Simulation summary

hybrid DFT (HSE06) predicts that the N_O-Si_Zr associate in monoclinic ZrO2 (charge +2, spin 1/2, on the O site with 3 Zr at a mean 2.09 Å, about C1 symmetry, nucleus: O with 3 Zr at 2.05 to 2.13 Å, 2.66 Å from the atom with the most spin) has an isotropic hyperfine interaction with the oxygen-17 nucleus of -12.9 MHz, an anisotropic part b of the ¹⁷O hyperfine interaction (A∥ = a_iso + 2b) of -3.10 MHz, a nuclear quadrupole coupling constant of ¹⁷O of -0.84 MHz, a quadrupolar asymmetry parameter ηQ of 0.55, a Voronoi atomic spin population ρ of 0.020 electrons and a PAW-sphere s spin population of the atom of 0.002 electrons.
r²SCAN+rVV10 predicts that the band of the rock of CH3 bonded to N (the lower in wavenumber of 2 such; one mode per cell) at the reacting site after the step (O)2Hf(NEtMe)2* + H2O → (O)2Hf(NEtMe)(OH)* + HNEtMe (earlier: Hf(NEtMe)4 binds at O-H and loses NEtMe as HNEtMe, then the grafted group loses NEtMe as HNEtMe to another O-H) on a-SiO2 surface at a coverage of 4.1 OH/nm² (1.5 nm² cell) (remark: one small patch, and a learned potential made the glass; the product may have lower forms) has a band composition (share of the assigned motion) of 73 %.
RPBE//rev-vdW-DF2 predicts that the reaction Ru(CH3)Cp(CO)2* → Ru(CH3)(CO)2* + (Cp)* on Ru(0001) precovered with 7.5 NH per nm² (1.59 nm² cell) (remark: the layer has a lower arrangement that the search missed; DFT didn't follow the whole path; an earlier saddle may be higher) has a TS energy vs. gas-phase reactant of 2.72 eV.
LAK on r²SCAN geometries predicts that an O atom (bonded to 4 Ga; 2.78 Å from the defect) at an O vacancy holding one H (charge -1; as H on metal; the missing O was bonded to 3 Ga; nearest metals Ga at 1.4 Å, Ga at 1.5 Å, Ga at 2.6 Å, Ga at 2.8 Å and Ga at 3.4 Å) in Ga2O3 in the amorphous phase (remark: such values missed their lab check; a learned potential made the glass; the structure isn't a minimum in HSE06; metals trap two of the electrons) has a nuclear quadrupole coupling constant C_Q of ¹⁷O of -1.93 MHz.
DD-r²SCAN predicts that a Mn_Si center in 3C-SiC (net spin 2 μB at charge +1 and 3 μB at charge 0) (remark: such values missed their lab check) has a vertical emission energy for radiative capture of an electron by the defect in charge state +1 of 0.92 eV, a vertical photoionisation energy for electron release from charge state 0 of 1.64 eV, a vertical emission energy for radiative capture of a hole by the defect in charge state 0 of 0.96 eV and a vertical photoionization energy for hole emission from charge state +1 of 1.69 eV.
LAK on r²SCAN geometries predicts that an O atom (bonded to 1 In and 2 Ga; 2.91 Å from the defect) at an O vacancy holding one H (charge +1; as H on metal; the missing O was bonded to 1 In, 1 Ga and 1 Zn; nearest metals Ga at 1.9 Å, Zn at 1.9 Å, In at 2.2 Å, Ga at 3.5 Å and Ga at 3.5 Å) in melt-quenched amorphous InGaZnO4 (quench rate 3 K/ps) (remark: such values missed their lab check; a learned potential made the glass) has a nuclear quadrupole coupling constant C_Q of ¹⁷O of 5.19 MHz.
harmonic transition-state theory on r²SCAN+rVV10//rev-vdW-DF2 gives the reaction Al(C2H5)2(dmap)* → Al(C2H5)(dmap)* + C2H5* on Al/Cu-terminated η2-CuAl(001) (axes b < c < a) (dmap: 1-dimethylamino-2-propoxide) (remark: the same calculation in rev-vdW-DF2 missed its lab check on barriers; the barrier may be too low, as DFT didn't follow the whole path; the barrier may be far too high, as the path may not begin at the reactant's lowest pose) a log10 of the forward rate constant in s⁻¹ at 200 °C of 6.7, a log10 of the forward rate constant in s⁻¹ at 300 °C of 7.9, a log10 of the forward rate constant in s⁻¹ at 400 °C of 8.7, a log₁₀(k_−1/s⁻¹), reverse step, per site with θ = 1 for each reacting adsorbate, T = 300 °C of 6.4 and a log10 of the probability of reaction per surface impingement from the gas at 300 °C of 0.0.
DFT-PBEsol predicts that diffusion of interstitial boron in A-type La2O3 (path: the lowest for long-range travel within one plane, charge -1) (remark: a change of spin could lower the barrier; a rival form or path lies close; the supercell may bias an open shell's anisotropy; not checked against measurements) has a strain derivative of the migration barrier for biaxial strain in the (001) plane (tensile positive) of 2 meV/%, a min. dE_m/dε over orientations (uniaxial stress ∥ [100], tensile ε > 0) of -54 meV/% and an upper limit over orientations of the slope of hopping barrier versus tensile strain, uniaxial loading along [100] of 51 meV/%.
HSE06//r²SCAN+rVV10 gives initially unpassivated, dimerized germanium (100) in the buckled p(2×2) structure, after taking up 6.3 HCl per nm² by adsorption (1.28 nm² cell) (remark: a rebuilt layer, which a real surface needn't reach; r2SCAN+rVV10 missed its lab check on level shifts) a valence band maximum of the slab's upper half relative to vacuum of -6.35 eV and a LUMO energy of the top half of the slab with respect to the vacuum level of -4.42 eV.
r²SCAN with semicore states predicts that an O atom (bonded to 2 In and 1 Zn at 1.92 to 2.15 Å) in amorphous In-Ga-Zn oxide (In:Ga:Zn = 5:1:6) (defect-free, quenched sample 5) (remark: such values missed their lab check; a learned potential made the glass) has a nuclear quadrupole coupling constant C_Q of ¹⁷O of 4.92 MHz.
HISS gives the Ti_Hf-H_i associate in monoclinic HfO2 (net spin 1 μB at charge 0 and 0 μB at charge -1, in a metastable form at charge 0) (remark: one charge is never the lowest (negative U); a lower electronic state was found; one vibration describes it poorly; such values missed their lab check) a Huang–Rhys factor S for relaxation in charge state 0 from the geometry of charge state -1 of 37, an effective phonon energy at charge 0, 0/-1 configuration coordinate of 107 meV, a Huang–Rhys factor S for relaxation in charge state -1 from the geometry of charge state 0 of 26 and an effective phonon energy at charge -1, 0/-1 configuration coordinate of 86 meV.
HSE06 on r²SCAN geometries predicts that an O atom (bonded to 3 Ga; 2.97 Å from the defect) at interstitial H (charge +1; as a hydroxyl; nearest metals Ga at 2.4 Å, Zn at 2.4 Å, Ga at 2.6 Å, Ga at 3.1 Å and Ga at 3.3 Å) in amorphous gallium zinc oxide with an atomic Ga:Zn ratio of 2:1 (remark: such values missed their lab check; a learned potential made the glass) has a nuclear quadrupole coupling constant C_Q of ¹⁷O of 7.11 MHz.
r²SCAN+rVV10//rev-vdW-DF2 predicts that Zr(CH3O)(MeCp)2(CH3) adsorbed on Al-terminated D023-ZrAl3(110) (remark: the same calculation in rev-vdW-DF2 missed its lab check on binding energies) has a ΔG of adsorption at 200 °C and a pressure of 10 Pa, harmonic adsorbate model of 0.19 eV, a ΔG of adsorption at 300 °C and a pressure of 10 Pa, harmonic adsorbate model of 0.52 eV and a ΔG of adsorption at 400 °C and a pressure of 10 Pa, harmonic adsorbate model of 0.84 eV.
PBE0-D3(BJ) on r²SCAN+rVV10 geometries predicts that one HF molecule in amorphous GeS2 (at one cell's bottleneck, centred 2.38 Å from the nearest atom of the undisturbed glass, closest contact H to S 2.01 Å) (remark: not checked against measurements; a learned potential made the glass) has a permeation energy barrier ΔE_perm (top of the easiest pathway through the glass, with the free gas as zero) of -0.03 eV and a diffusion energy barrier ΔE_diff (top of the easiest pathway through the glass, with the lowest-energy site as zero) of 0.39 eV.
r²SCAN ΔSCF on HSE06 geometries predicts that a Si atom (bonded to 3 Si at 2.33 to 2.38 Å and 1 Al at 2.41 Å; bonded to the added Al; 1.9 Å into the Si from the interface) at a Si dangling bond (backed by three Si, a model of the Pb1 centre) with Al in place of the Si (charge 0; 0.8 Å into the Si from the interface) in a stack of SiO2-covered Si(001) (remark: atoms' shifts narrowly missed their lab check; one small model of the interface; the frozen core made Si's shifts 12% too large in test molecules) has a ΔBE(Si 2p) vs. the interior mean of defect-free Si of -0.35 eV.
r²SCAN on r²SCAN+rVV10 geometries predicts that an O atom (bonded to Ru) of intact adsorbed RuO4 on clean Pd(111) (coverage 0.95 per nm²) has an initial-state Bader charge of O (no core hole) of -0.60 e.
PBE0-D3(BJ)/SMD//B3LYP-D4 gives the cleavage of the Si–O bond by NH3 in water for the Si(OSiH3)3-OH cluster model of SiO2 (3 further explicit waters, etchant at 1 mol/L, associative path) (remark: this method missed its lab check) a TS4 Gibbs energy ΔG referenced to the separate reactants at 25 °C (Si–O bond rupture) of 101.0 kJ mol⁻¹ and a Gibbs free energy of the product complex relative to the separated reactants at 25 °C of 68.3 kJ mol⁻¹.
DFT (r2SCAN) gives F diffusion along the Σ5(210)[001] symmetric tilt GB in bcc Mo (remark: this method missed its lab check) a substitutional F energy relative to the most stable F site there of 0.00 eV and an energy difference between interstitial F and the most stable state of F there of 0.01 eV.
PBEsol on rescaled r²SCAN geometries predicts that an extra F atom in amorphous Ru37Ta37N26 (in one cell, at the most stable site, with nearby atoms Ta 2.11, Ta 2.20, Ta 2.23, N 2.31, Ta 2.69 Å away, without zero-point energy) (remark: not checked against measurements; a learned potential made the glass) has a solution energy per atom at the most stable site relative to F2 gas of -2.39 eV.
RPBE//r²SCAN+rVV10 gives the reaction Zr(C2H5)2* + F* + Zn(C2H5)2(g) → Zr(C2H5)3* + ZnF(C2H5)(g) at a top Zr atom (originally bonded to 6 F) on (-111)-oriented β-ZrF4 surface (1.80 nm² cell) (remark: not checked against measurements) a reaction energy for uptake of the ligand of 1.30 eV.
hybrid DFT (HSE06) gives the Al_Ti-F_O associate in anatase (TiO2) (charge +1, spin 1/2, about C1 symmetry, nucleus: Al with 5 O at 1.84 to 1.94 Å and 1 F at 1.90 Å, part of the defect, 1.94 Å from the atom with the most spin) (remark: a lower, rearranged state exists; the sign means little, as η is near 1) a ²⁷Al nuclear quadrupole coupling constant (NQCC) of -3.43 MHz and a quadrupolar asymmetry parameter ηQ of 0.95.
rev-vdW-DF2 predicts that the reaction Ni(CH3C(O)CHC(CH2)O)(acac)* → Ni(acac)* + CH3C(O)CHC(CH2)O* on Ni/Si-terminated NiSi(010) (axes b < a < c) (acac: acetylacetonate) (remark: this method puts whole depositions too far uphill) has an energy of reaction with all species adsorbed separately of -0.90 eV.
B3LYP-D4/C-PCM with 12 explicit outer waters gives aqueous [Ca(SO4)(OH)(H2O)5]⁻ (pentagonal bipyramidal, singlet, ligand bound by 1 sulfuryl O; ligand, in any protonation state: sulfate) a mean Ca–O_sulfuryl distance of 2.404 Å, a mean Ca–O(hydroxo) distance of 2.328 Å, a Ca–water bond distance (avg.) of 2.471 Å, a H-bond count with outer waters (solute as donor) of 7 and a number of hydrogen bonds accepted from outer-sphere water molecules of 7.
TASK on r²SCAN geometries gives ZnSe (F-43m) with As on 3.12% of the Se sites (6.9×10²⁰ cm⁻³) (periodic array of neutral dopants, at the undoped r2SCAN lattice, no spin-orbit coupling) (remark: not checked against measurements) an atom-projected weight of As at the conduction band edge EC of 1.3 % and a conduction band edge spin splitting (minority minus majority) of 0.002 eV.
PBEsol ΔSCF on r²SCAN+rVV10 geometries predicts that a C atom (in C2H5; bonded to 2 H and C, and to Si of the surface) of reacted AlEt3 (split into C4H10AlF (with F from the slab, on F) and C2H5 (on Si)) on β-Si3N4(0001) with 6.0 F and 6.0 NH per nm² (coverage 0.67 per nm²) (remark: not checked against measurements; other products may be lower) has a binding-energy shift ΔEB of the C 1s level relative to C with 2 H, C and Al as neighbors in gaseous Et3Al of -0.06 eV.
rev-vdW-DF2 gives the band of the Al-N stretch of NH2 bonded to Al (mixed with the rock of NH2 bonded to Al; motion of the slab's own bonds; 4 modes per cell) at the reacting site before the step N-H* + Hf(NEtMe)4 → N-Hf(NEtMe)3* + HNEtMe on AlN(10-10) fully covered with Al–NH2 and N–H groups (one adsorbate per top-layer Al or N) (0.9 nm² cell) an avg. bond length (stretching bonds) of 1.844 Å.
DFT (LDA) gives cubic zinc-blende GaN with 12.5% of the cations substituted by Sr and 12.5% by Hf (stress-free, one quasi-random Ga36Sr6Hf6N48 cell) (remark: not checked against measurements) an a-axis lattice parameter of 4.629 Å.
hybrid DFT (HSE06) predicts that a Mn_B center in cubic BN in F-43m (charge 0, spin 2, about D2d symmetry) (remark: the ground state is unsure) has a total net spin on boron atoms of 0.18 electrons, a total net spin on manganese atoms of 3.52 electrons and a total net spin on nitrogen atoms of 0.30 electrons.
PBEsol on r²SCAN geometries predicts that an extra W atom in organosilicate glass (SiCOH) with two methyl groups to three Si (charge +1, mean over cells) (remark: not checked against measurements; the glass is a bond-switching model; a saddle is unconfirmed; a lower path may be missing) has a migration barrier over 10 Å from the lowest-energy site of 3.11 eV.
HISS gives an In dangling bond (backed by two As and two O) near the Al2O3/In-terminated InAs(001) interface (1.0 Å into the InAs from interface 1, the upper cation-terminated (001) face of InAs against Al2O3, total charge +1, reaction: In-H + H on an anion → bare In + H2) (remark: one path at one site in one model; may include a change elsewhere in the stack; the reactants have a lower arrangement; not checked against measurements) an Ea (forward) of 0.02 eV and a reaction energy ΔEr (EFS − EIS) of -0.82 eV.
r²SCAN with semicore states predicts that an O atom (bonded to 4 In at 2.16 to 2.41 Å) in In-Ga-Zn oxide (amorphous, 4:1:1 metal atomic ratio) (defect-free, quenched sample 5) (remark: such values missed their lab check; a learned potential made the glass; the sign means little, as η is near 1) has a nuclear quadrupole coupling constant C_Q of ¹⁷O of 1.50 MHz.
r²SCAN-D4/SMD//B3LYP-D4 predicts that the aqueous cleavage of the Ga-O bond of Ga(OH)2(H2O)-OZn(OH)(H2O)2 (a cluster model of an oxide of In, Ga, Zn or Sn, such as IGZO or ITO) by HCl (3 further explicit waters, etchant at 1 mol/L, its parts already together, a path on which the metal first binds the new group) (remark: this method missed its lab check; the change with temperature is unreliable; the metal has fewer neighbors than in many solids, so may react far more easily than its film; the metal may hold too few waters; ωB97M-V's barriers on metals are below measured ones; forms with a further bridge, which can be much lower, were left out) has a log10 of the per-bond transition state theory rate in s⁻¹ at 80 °C with 1 M preformed etchant complex of 5.7.